First-principles data

- amorphous LaAlO$_3$ with one added W atom, total charge +6, E$_F$ halfway between the band edges, sample mean over cells with the metal at each cell's lowest-energy site: PBEsol on r2SCAN geometries (remark: not checked against measurements; a learned potential made the glass) insertion energy relative to bulk W 1.64 eV, insertion energy relative to an isolated W atom -7.51 eV
- V_O–H complex near the SiO$_2$/polar GaN interface, GaN(0001)/a-SiO$_2$, Ga face, interface 1, distance 1.2 Å into a-SiO$_2$: TASK (remark: one site in one model; a metastable level in HSE06; includes a wider rearrangement of the stack; the same calculation in HSE06 missed its lab check) energy of the +1/0 transition level relative to the valence-band edge of GaN 2.62 eV, energy of the 0/-1 transition level relative to the valence-band edge of GaN 1.99 eV
- H-covered Ge(111) with one adatom bound to each topmost Ge, etch step (*Ge)SiI3 + HCl(g) → *GeH + SiI3Cl(g) (HCl breaking the last Si-Ge back bond), 1.25 nm² surface cell: transition-state theory on HSE06-D3(BJ)//r2SCAN+rVV10 with a ωB97M-V cluster correction (remark: r2SCAN+rVV10 missed its lab check on barriers) log10 of the forward rate per vacant site (s⁻¹) from the gas at a reactant partial pressure of 1 Torr and 25 °C -32.7, log10 of the forward rate per vacant site (s⁻¹) from the gas at a reactant partial pressure of 1 Torr and 250 °C -17.3, log10 of the forward rate per vacant site (s⁻¹) from the gas at a reactant partial pressure of 1 Torr and 600 °C -9.0, common logarithm of the rate coefficient in s⁻¹ for crossing the barrier from the adsorbed state at 25 °C -27.1, common logarithm of the rate coefficient in s⁻¹ for crossing the barrier from the adsorbed state at 250 °C -10.4
- Si-terminated TaSi$_2$(10-12) slab with Zr substituted at one Si site 4.2 Å below the surface: BEEF-vdW on rescaled rev-vdW-DF2 geometries (remark: the same calculation in rev-vdW-DF2 missed its lab check on pure metals) E$_f$(Zr_Si) with respect to solid Zr and Si 1.83 eV
- gaseous CoCl(CO)2, name: dicarbonylchlorocobalt: binary-encounter-Bethe (BEB) theory on G0W0 levels//ωB97X-D3(BJ) (remark: not checked against measurements) electron-impact ionization rate constant (Maxwellian EEDF, T$_e$ = 2 eV) 3.3e-16 m³/s, electron-impact ionization rate constant (Maxwellian EEDF, T$_e$ = 3 eV) 2.5e-15 m³/s, electron-impact ionization rate constant (Maxwellian EEDF, T$_e$ = 5 eV) 1.5e-14 m³/s, electron-impact ionization rate constant (Maxwellian EEDF, T$_e$ = 10 eV) 7.9e-14 m³/s
- amorphous InGaZnO4, O atom (bonded to 2 In and 2 Zn; 3.04 Å from the defect) at an O vacancy holding one H (charge -1; as H on metal; the missing O was bonded to 3 In and 1 Zn; nearest metals In at 1.7 Å, Zn at 1.7 Å, In at 2.1 Å, In at 2.5 Å and Ga at 3.6 Å): HSE06 on r2SCAN geometries (remark: such values missed their lab check; a learned potential made the glass; it may ionize in a larger cell; metals trap two of the electrons, and in HSE06 such forms are almost never as stable as charge +1) ¹⁷O QCC (C_Q) 3.22 MHz
- amorphous In-Ga-Zn oxide (In:Ga:Zn = 3:1:1), In atom (bonded to 5 O; 3.44 Å from the defect) at interstitial H (charge +1; as a hydroxyl; nearest metals In at 2.4 Å, Zn at 2.6 Å, In at 2.6 Å, In at 2.9 Å and Ga at 3.0 Å): r2SCAN (remark: such values missed their lab check, which had only other elements; a learned potential made the glass) QCC C_Q for In-115 -305 MHz, electric field gradient asymmetry parameter 0.49
- α-quartz SiO$_2$(10-10) with a vicinal silanol density of 7.6 nm⁻², etch step (*O)3SiF + H2O(g) → (*O)2SiF(OH) + *OH (H2O breaking the Si-O back bond), 1.31 nm² surface cell: r2SCAN+rVV10 (remark: not checked against measurements) adsorption energy ΔE$_{ads}$ of the unreacted species (more negative = more strongly bound) -0.85 eV, ΔE (separated reactants → product) -0.34 eV, reaction energy from separated reactants to product at the most favorable site found -0.49 eV
- β-Si$_3$N$_4$(0001) surface terminated with 6.0 NH$_2$ and 6.0 NH per nm², band of the symmetric N-H stretch of NH2 bonded to Hf (one mode per cell) at the reacting site before the step N-Hf(NH2)(NEtMe)2* + NH3 → N-Hf(NH2)2(NEtMe)* + HNEtMe (earlier: Hf(NEtMe)4 binds at N-H and loses NEtMe as HNEtMe, then NH3 replaces the grafted group's NEtMe with NH2, releasing HNEtMe), cell area 1.5 nm²: r2SCAN+rVV10 (remark: such values missed their lab check in r2SCAN+rVV10) ω$_{harm}$ 3476 cm-1, ν$_{anh}$ (Morse estimate) 3316 cm-1, harmonic wavenumber after deuteration (H → D) 2514 cm-1
- adsorbed CF$_3$ on a bare monoclinic ZrO$_2$ (-111) surface, coverage 0.75 per nm², reacted: split into CF (on O) and 2 × F (on Zr), 2 C-F bonds opened: HSE06-D3//r2SCAN+rVV10 (remark: not checked against measurements; other products may be lower) E$_{ads}$ for reactive adsorption from the gas phase (negative if exothermic) -2.73 eV
- near-interface Si_Al in an a-Al$_2$O$_3$/a-InGaZn$_4$O$_7$ stack, layer: amorphous Al$_2$O$_3$, distance from interface 1: 0.5 Å, bonded atoms: 5 O: HSE06 (remark: one site in one model; shallow levels aren't counted) thermodynamically stable charge state for all Fermi levels in the gap of amorphous InGaZn$_4$O$_7$ 1 e
- reaction AlH(Me-amd)* → Al(Me-amd)* + H* on Al/Cu-terminated θ-CuAl2(101), Me-amd: N,N'-dimethylacetamidinate: RPBE//rev-vdW-DF2 E$_a$ from the adsorbed reactant 0.15 eV
- gaseous Co(SiHCl2)(acac), acac: acetylacetonate: ωB97M-V//ωB97X-D3(BJ) doublet–quartet energy difference E(doublet) − E(quartet) 29.7 kJ/mol
- cluster of 4 Bi atoms on the clean W termination of WC(0001), most stable structure that is 3D or stands on the surface: r2SCAN+rVV10 r$_{min}$(Bi-Bi) within the cluster 2.96 angstrom, d$_{min}$ to surface W 2.80 angstrom, overall charge state of the cluster from Bader charge analysis -0.69 e, Hirshfeld-partitioned net spin moment on the supported cluster 0.0 μ_B, cluster adhesion energy referenced to the unrelaxed gas-phase cluster in its supported shape (positive means bound) 9.85 eV
- H at an interstitial site in amorphous In-Si-Zn oxide (In:Si:Zn = 3:1:2 at. ratio), model 3 (145 atoms/cell): r2SCAN + transition-state theory (remark: a learned potential made the glass; the activation energy is too high, to judge by measurements on In-Ga-Zn oxides) diffusion activation energy of the defect (charge state +1, 100–400 °C) 1.20 eV, log10 of the Arrhenius prefactor of the diffusivity in cm²/s for charge +1 between 100 and 400 °C -1.6
- 4H-SiC [No. 186], pair made of arsenic incorporated on the silicon sublattice and scandium incorporated on the silicon sublattice, hk configuration on Si sites, total magnetic moment 1 μ_B for q = +1 and 0 μ_B for q = 0: DD-r2SCAN (remark: such values missed their lab check) E(q = +1, R$_{eq}$ of q = 0) − E(q = +1, R$_{eq}$ of q = +1) 0.38 eV, S$_{HR}$ in charge state +1, from the geometry of charge state 0 6.7, ħΩ (charge +1, +1/0 configuration coordinate) 49 meV, E(q = 0, R$_{eq}$ of q = +1) − E(q = 0, R$_{eq}$ of q = 0) 0.47 eV, S$_{HR}$ in charge state 0, from the geometry of charge state +1 8.0, ħΩ (charge 0, +1/0 configuration coordinate) 52 meV
- transformation of SnF$_3$(OSi(OH)$_3$) into SnF$_3$(OP(O)(OH)$_2$) by aqueous H$_3$PO$_4$ with release of Si(OH)$_4$, undissociated solutes at 1 mol L⁻¹ in pure water, no explicit solvent molecules: ωB97M-V/SMD//B3LYP-D4 (remark: checked against only a few measurements) G(products) − G(reactants) at 25 °C 5.7 kJ/mol, E$_{el}$(products) − E$_{el}$(reactants) 9.1 kJ/mol
- gas-phase protolysis Ru(Me-amd)2(CO)2 + CH3CH(CH3)OH → Ru(CH3CH(CH3)O)(Me-amd)(CO)2 + HMe-amd, HMe-amd: N,N'-dimethylacetamidine, Me-amd: N,N'-dimethylacetamidinate: ωB97M-V//ωB97X-D3(BJ) (remark: this method missed its lab check on activation energies; the saddle lies below the separated products) activation enthalpy at 298 K relative to the separated reactants on the singlet surface 25.4 kJ/mol
- α-Al$_2$O$_3$, pair made of carbon incorporated on the aluminum sublattice and germanium incorporated on the aluminum sublattice, charge +1, spin 1/2, about C3 symmetry, nucleus: C with 3 O at 1.39 Å, part of the defect and with the most spin: r2SCAN on HSE06 geometries (remark: in a test radical the isotropic part was over 25% off the all-electron value) A$_{iso}$(¹³C) 436 MHz, anisotropic ¹³C HFC A$_{aniso}$ (A∥ = A$_{iso}$ + 2A_aniso) 83.7 MHz
- the gas-phase dissociation PtF(acac) → PtF + acac, acac: acetylacetonato: PBE0-D3(BJ)//ωB97X-D3(BJ) (remark: not checked against measurements) bond dissociation energy D_0 3.83 eV
- amorphous In-Ga-O with In:Ga = 3:1, O atom (neighbours In at 2.14 Å (which has 4 O), In at 2.21 Å (6 O), In at 2.27 Å (5 O), In at 2.27 Å (6 O); 2.16 Å from the defect) at an O vacancy (charge +2; the missing O was bonded to 3 In and 1 Ga; nearest metals In at 2.1 Å, In at 2.2 Å, In at 2.6 Å, Ga at 2.6 Å and In at 3.6 Å): r2SCAN (remark: not checked against measurements; a learned potential made the glass; without the cell's charged background, about 0.2 eV higher per unit of positive charge; with the core hole its sign may differ) O 1s binding energy shift without final-state effects, relative to the O average in the defect-free film 0.74 eV, O 1s binding energy shift without final-state effects, relative to the same atom in the absence of the defect 0.58 eV
- a-HfAl$_2$O$_5$, one H2 molecule, at one cell's bottleneck, in a ring of 3 Al, 2 Hf and 5 O atoms, centred 1.59 Å from the nearest atom of the undisturbed glass, closest contact H to O 1.93 Å: rev-vdW-DF2 on r2SCAN+rVV10 geometries (remark: not checked against measurements; a learned potential made the glass; bonds of the glass change; for the intact gas, which may also react with the glass) activation energy of permeability (peak of the lowest-barrier path across the glass, gas-phase reference) 2.03 eV, E$_a$ for diffusion (highest transition state on the easiest route through the glass vs. the most stable site) 1.62 eV
- Zr adatom on Hf(0001): r2SCAN+rVV10 (remark: this method missed its lab check on barriers; the slab's magnetism may be an artefact) activation energy for adatom hopping along the easiest direction 0.024 eV
- beta-Ga$_2$O$_3$, molybdenum incorporated on the gallium sublattice, charge +1, spin 1, on the Ga site with 6 O at a mean 2.00 Å, about C1 symmetry, nucleus: Mo with 6 O at 1.94 to 2.11 Å, part of the defect and with the most spin: DD-PBE0 on HSE06 geometries (remark: transition-metal guests' couplings missed their lab check; the orbital term is left out, and may be large) ⁹⁵Mo Fermi-contact hyperfine constant 88.8 MHz, molybdenum-95 axial hyperfine coupling b (A∥ = a + 2b) -16.7 MHz
- bare InP(110), surface In atom (bonded to 3 P, and to O of the adsorbate; 0.4 Å below the adsorbate-free surface's top heavy atom) beside reacted H2O2 (split into O (on P) and H2O (on In)), coverage 0.68 per nm²: r2SCAN ΔSCF on r2SCAN+rVV10 geometries (remark: its lab check passed, but had no case like this; its calibration, in a metal, may not carry over; other products may be lower) In 3d5/2 binding energy (referenced to the vacuum level of the adsorbate-free surface, calibrated to one measured line) 449.20 eV
- W$_2$C (tungsten carbide) [No. 162], diffusion of interstitial fluorine, rate-limiting transition state for 3D diffusion, F with 4 W and 3 C neighbors: r2SCAN minimum F-W distance 2.05 angstrom, minimum F-C distance 2.20 angstrom, F offset from the nearest ideal W position 1.67 angstrom, F jump distance 3.03 angstrom
- wurtzite AlN [P63mc], C on N's site next to Li on Al's site, charge 0, spin 1/2, about Cs symmetry, nucleus: N with 1 C at 1.55 Å and 3 Al at 1.87 to 2.04 Å, 1.55 Å from the atom with the most spin: HSE06 (remark: this charge is never the stable one) a$_{iso}$(¹⁴N) 0.87 MHz, axial part b of the ¹⁴N hyperfine interaction (A∥ = a$_{iso}$ + 2b) 4.98 MHz, quadrupolar coupling constant C$_Q$ for nitrogen-14 3.75 MHz, asymmetry parameter η 0.48, net unpaired spin inside the atomic Voronoi polyhedron 0.087 electrons, s-orbital spin population in the atom's PAW sphere 0.001 electrons
- amorphous In-Zn-O with In:Zn = 1:3, In atom (bonded to 6 O at 2.11 to 2.55 Å), quenched structure 7, no defects: LAK on r2SCAN geometries (remark: such values missed their lab check, which had only other elements; a learned potential made the glass) QCC C_Q for In-115 306 MHz
- 2H-WSe$_2$, pair made of niobium incorporated on the tungsten sublattice and hydrogen at an interstitial site, 2H polytype, at the measured lattice, charge 0, C2v symmetry, local vibrational mode: the 3rd highest of 4: r2SCAN mode kinetic energy fraction on the defect H 0.99, angle between the c axis and the displacement of the defect H atom 0 deg
- VN (vanadium nitride) [No. 187], vacancy-mediated migration of potassium, occupying the V lattice site, associated with a missing V atom: optB86b-vdW on r2SCAN geometries (remark: the same calculation in r2SCAN missed its lab check; a structure wasn't relaxed in its final electronic state) E$_a$ for diffusion at constant c$_v$ 1.78 eV
- a-ZnSnO$_3$, reaction Sn-O + HF → Sn-F + H-O of one molecule with one Sn-O bond, one representative site: d(Sn–O) = 2.08 Å, attacked Sn neighbors 6 O, leaving O neighbors 2 Zn + 2 Sn, ∠Sn–O–X = 100°, 102°, 129° from this bond: PBE0-D3(BJ) on r2SCAN+rVV10 geometries (remark: a learned potential made the glass; the molecule falls apart with no barrier; the attacked bond doesn't fully break) computed Γ-point electronic gap of the cell in the reaction's final state 3.05 eV
- TiC (titanium carbide) [No. 225], cadmium incorporated on the titanium sublattice: optB86b-vdW on r2SCAN geometries (remark: not checked against measurements) solution energy of Cd relative to bulk Cd and bulk Ti 7.83 eV